Calculated properties

An O atom (neighbours Ga at 1.82 Å (which has 4 O), Ga at 1.88 Å (4 O), In at 2.28 Å (6 O); 2.59 Å from the defect) at an O vacancy (charge 0; the missing O was bonded to 2 In and 1 Ga; nearest metals In at 1.7 Å, In at 2.1 Å, Ga at 2.4 Å, Ga at 3.1 Å and Ga at 3.4 Å) in a-InGaZnO4 obtained at a quenching rate of 270 K ps⁻¹ was studied in DFT-r2SCAN (remark: such values missed their lab check; a learned potential made the glass; the structure isn't a minimum in HSE06), where its ¹⁷O quadrupolar coupling constant C_Q equals 5.88 MHz and its quadrupole asymmetry parameter η equals 0.52.